DFT results

[r2SCAN] InAuPt2Mg2La3 (#38) (remark: metallic, and in good metals electrons carry most of the heat): Pugh's ductility index (B/G) = 2.82, longitudinal elastic wave velocity (vl) = 3.56 km/s, shear-wave speed cs = 1.75 km/s, mean acoustic wave velocity = 1.96 km/s, ΘD = 202 K, minimum lattice thermal conductivity = 0.47 W/mK